DFT results

Crystal; Symmetry; Functional; Result
ICl3; P-1; r2SCAN+rVV10; "iodine 5p occupation number per atom 4.0; chlorine 3p occupation number per atom 5.3; chlorine 3p band centre (filled states only, valence band top at zero) -2.33 eV"
C10H14N2O3; P-1; r2SCAN+rVV10; "nitrogen 2p occupation number per atom 2.6; nitrogen 2p band centre (filled states only, valence band top at zero) -7.60 eV"
Sr2NiO3F; I4mm, No. 107; r2SCAN+U; "nickel 3d occupation number per atom 8.1; centre of gravity of the occupied Ni 3d states with respect to the Fermi energy -3.39 eV; oxygen 2p occupation number per atom 5.2; centre of gravity of the occupied O 2p states with respect to the Fermi energy -2.01 eV; fluorine 2p occupation number per atom 5.8; centre of gravity of the occupied F 2p states with respect to the Fermi energy -4.47 eV"
NiCoMnS3; P2_1/m, No. 11; r2SCAN+rVV10; "sulfur 3p occupation number per atom 4.6; centre of gravity of the occupied S 3p states with respect to the Fermi energy -4.20 eV"